Compound  Case  Method  Remark  Result
isolated neutral Ti–Au diatomic system  lowest-lying state found, classical elastic scattering, repulsive part of the interaction, Au initially at rest, vs. Ti lab kinetic energy  scalar-relativistic r²SCAN  not checked against measurements  nuclear stopping cross-section S$_{n}$(E) at E = 124 eV 169 eV Å²; nuclear stopping cross-section S$_{n}$(E) at E = 373 eV 325 eV Å²; nuclear stopping cross-section S$_{n}$(E) at E = 1243 eV 613 eV Å²; nuclear stopping cross-section S$_{n}$(E) at E = 3729 eV 989 eV Å²
isolated neutral As–Xe diatomic system  lowest-lying state found, classical elastic scattering, repulsive part of the interaction, Xe initially at rest, vs. As lab kinetic energy  scalar-relativistic r²SCAN  not checked against measurements  nuclear stopping cross-section S$_{n}$(E) at E = 157 eV 380 eV Å²; nuclear stopping cross-section S$_{n}$(E) at E = 471 eV 695 eV Å²; nuclear stopping cross-section S$_{n}$(E) at E = 1571 eV 1270 eV Å²; nuclear stopping cross-section S$_{n}$(E) at E = 4712 eV 1990 eV Å²